- GaIn2As2Sb (space group P-3m1), sheared by +3.38% between the [0001] and [1-100] axes: PET-MAD-S 1.6 (machine-learned potential) strain energy E_s 3.109 meV/atom, τ_shear 1.320 GPa
- YLuV2Se8 (yttrium lutetium vanadium selenide) (space group I-4), +1.5% biaxial strain parallel to (001), zero out-of-plane strain: TM strain energy E_s 5.238 meV/atom, average in-plane stress (tensile positive) 2.255 GPa
- InGa2AsSb2 (space group P3m1), -1.2% biaxial strain in the (0001) plane: SevenNet-0 (machine-learned potential) strain energy E_s 1.757 meV/atom, average in-plane stress (tensile positive) -0.798 GPa
- orthorhombic MgSiN2 (space group Pna21), (100) in-plane biaxial strain of +1.5%: DFT-PBEsol strain energy E_s 5.097 meV/atom, average in-plane stress (tensile positive) 5.048 GPa
- CdZnS2 (cadmium zinc sulfide) (space group P3m1), +2% biaxial strain parallel to (0001), zero out-of-plane strain: MACE-MPA-0 (machine-learned potential) strain energy E_s 7.066 meV/atom, average in-plane stress (tensile positive) 2.336 GPa
- Na3TeF (space group Pm-3m), -2.4% biaxial strain in the (001) plane, other dimensions held: DFT-PBEsol strain energy E_s 6.669 meV/atom, average in-plane stress (tensile positive) -2.191 GPa
- tetradymite-type Bi2Se2Te, (0001) in-plane biaxial strain of +1.5%: PET-OMat-S+D3(BJ) (machine-learned potential) strain energy E_s 2.099 meV/atom, average in-plane stress (tensile positive) 0.724 GPa
- CuAu I, uniaxial [001] strain of -0.8%: revTPSS (remark: doubtful: the k-mesh, or the interpolation on it, may be too coarse) strain energy E_s 0.587 meV/atom, stress along the uniaxial loading direction (positive for tension) -0.814 GPa
- Sr4Sb2O (space group I4mm), -2% uniaxial strain along [001]: DFT-PBEsol strain energy E_s 1.700 meV/atom, stress along the uniaxial loading direction (positive for tension) -1.058 GPa
- Ga2BN2P (space group Imm2), uniaxial [001] strain of +2%: DFT (r2SCAN) strain energy E_s 3.623 meV/atom, stress along the uniaxial loading direction (positive for tension) 5.094 GPa
- NaAgGa2Te4 (sodium silver gallium telluride) (space group I-4), (001) in-plane biaxial strain of -0.75%: PET-OMat-S (machine-learned potential) strain energy E_s 0.401 meV/atom, average in-plane stress (tensile positive) -0.246 GPa
- HfSiO4 (space group I41/amd), (100) in-plane biaxial strain of +2%: PET-MAD-S 1.6 (machine-learned potential) strain energy E_s 14.21 meV/atom, average in-plane stress (tensile positive) 10.19 GPa
- alpha-Ti (space group P63/mmc), sheared by +5.4% between the [0001] and [11-20] axes: PET-OMAD-S (machine-learned potential) strain energy E_s 5.056 meV/atom, τ_shear 1.742 GPa
- Sn2Ge2SSe3 (space group R3m), uniaxial [11-20] strain of -1.5%: MACE-MPA-0 (machine-learned potential) strain energy E_s 0.485 meV/atom, stress along the uniaxial loading direction (positive for tension) -0.429 GPa
- RbCsH2S2 (space group Pm), (100) in-plane biaxial strain of +1.5%: DFT-PBEsol strain energy E_s 0.679 meV/atom, average in-plane stress (tensile positive) 0.263 GPa
- NiO2F2 (space group P-1), uniaxial [010] strain of +2.4%: rVV10 strain energy E_s 1.444 meV/atom, stress along the uniaxial loading direction (positive for tension) 1.701 GPa
- Bi2GeO5 (space group Cmc21), +0.75% biaxial strain in the (100) plane: DFT-PBEsol strain energy E_s 0.540 meV/atom, average in-plane stress (tensile positive) 0.787 GPa
- Cu2HgSnS4 (copper mercury tin sulfide) (space group I-42m), uniaxial [100] strain of -2.4%: MACE-MPA-0 (machine-learned potential) strain energy E_s 1.188 meV/atom, stress along the uniaxial loading direction (positive for tension) -0.690 GPa
- LaHfNbO6 (space group P-31c), +1% biaxial strain in the (0001) plane, other dimensions held: DFT-PBEsol strain energy E_s 3.548 meV/atom, average in-plane stress (tensile positive) 3.951 GPa
- černýite (SnCdCu2S4), uniaxial [100] strain of +3.6%: DFT-PBEsol strain energy E_s 3.592 meV/atom, stress along the uniaxial loading direction (positive for tension) 1.615 GPa
- Zr3GeO8 (space group I-42m), +0.75% shear strain between [001] and [110]: DFT-PBEsol strain energy E_s 0.059 meV/atom, τ_shear 0.231 GPa
- CdSiP2 (space group I-42d), +2% biaxial strain parallel to (100), zero out-of-plane strain: SevenNet-l3i5 (machine-learned potential) strain energy E_s 7.923 meV/atom, average in-plane stress (tensile positive) 2.788 GPa
- BiIn2Ni4Ti4Sb (space group I-4), (001) in-plane biaxial strain of -1%: DFT-PBEsol strain energy E_s 2.762 meV/atom, average in-plane stress (tensile positive) -2.616 GPa
- Ba2CaWO6 (barium calcium tungsten oxide) (space group C2/m), uniaxial [001] strain of -1%: rev-vdW-DF2 strain energy E_s 0.837 meV/atom, stress along the uniaxial loading direction (positive for tension) -1.789 GPa
- GaAlNP (space group P3m1), -0.75% uniaxial strain along [11-20]: DFT-PBEsol strain energy E_s 0.295 meV/atom, stress along the uniaxial loading direction (positive for tension) -0.884 GPa
- CoNiCuAl3 (space group P3m1), +1.6% biaxial strain in the (11-20) plane, other dimensions held: EAM (force field) strain energy E_s 3.191 meV/atom, average in-plane stress (tensile positive) 2.207 GPa
- Mg2Si (space group Fm-3m), -1.2% uniaxial strain along [001]: PET-MAD-S 1.6 (machine-learned potential) strain energy E_s 1.181 meV/atom, stress along the uniaxial loading direction (positive for tension) -1.482 GPa
- wurtzite AlN (space group P63mc), -2.4% biaxial strain in the (11-20) plane: PET-OMAD-S (machine-learned potential) strain energy E_s 14.59 meV/atom, average in-plane stress (tensile positive) -9.065 GPa
- orthorhombic ScLaO3, (001) in-plane biaxial strain of +1.6%: DFT (r2SCAN) strain energy E_s 5.591 meV/atom, average in-plane stress (tensile positive) 4.113 GPa
- Cu2La6SiGeSe14 (space group P3), uniaxial [1-100] strain of -1.2%: DFT-PBEsol strain energy E_s 0.877 meV/atom, stress along the uniaxial loading direction (positive for tension) -0.920 GPa
- Nb2Li2Se3S (space group P3m1), uniaxial [11-20] strain of +1.5%: DFT-PBEsol strain energy E_s 1.754 meV/atom, stress along the uniaxial loading direction (positive for tension) 2.169 GPa
- YRhTe (yttrium rhodium telluride) (space group F-43m), (111) in-plane biaxial strain of -1.6%: DFT-PBEsol strain energy E_s 6.871 meV/atom, average in-plane stress (tensile positive) -3.091 GPa